Computed values

When C2HgN2 (I-42d, tetragonal) is calculated with DSH, the calculated direct band gap is 8.717 eV. We ran HSE06 on Sn2NaYS4 (P2/m, monoclinic) and found that its calculated direct band gap is 1.351 eV.